DFT results

| Compound | Space group | Functional | Remark | Result |
|---|---|---|---|---|
| TlAgMnBr5 | C2/c, No. 15 | r²SCAN | - | average spin moment per Mn atom including induced moments 3.99 μB |
| K2CrTe3O12 | C2/m, No. 12 | r²SCAN | - | average spin moment per Cr atom including induced moments 2 μB |
| Ba2YCu2InO7 | P4/mmm, No. 123 | r²SCAN | - | average spin moment per Cu atom including induced moments 0.60 μB |
| TlGd(PO4)2 | I-4m2, No. 119 | r²SCAN | - | average spin moment per Gd atom including induced moments 7 μB |
| Ag2AuV3S6 | P-62m | r²SCAN | With all its spins parallel, the crystal lies 14 meV per spin above this order in r2SCAN, which is far less than in the model. So its spins don't follow the model, and none of these values can be relied on | average spin moment per V atom including induced moments 0.49 μB |
| beta-technetium(III) chloride | - | r2SCAN+rVV10 | - | average spin moment per Tc atom including induced moments 1 μB |
| HfTi2AgN | P4/mmm, No. 123 | r²SCAN | - | average spin moment per Ti atom including induced moments 0.53 μB |
| MoMn3N | Pm-3m, No. 221 | r²SCAN | - | average spin moment per Mn atom including induced moments 2.37 μB |
| K3FeO2 | P41212, No. 92 | r²SCAN | - | average spin moment per Fe atom including induced moments 3 μB |
| KGdTe2 | R-3m | r2SCAN+rVV10 | - | average spin moment per Gd atom including induced moments 7 μB |
| Li2RaMnV2O8 | P-3, No. 147 | r2SCAN+U | - | average spin moment per Mn atom including induced moments 5 μB |
| Bi2NiInO6 | Pc, No. 7 | r²SCAN | - | average spin moment per Ni atom including induced moments 1.99 μB |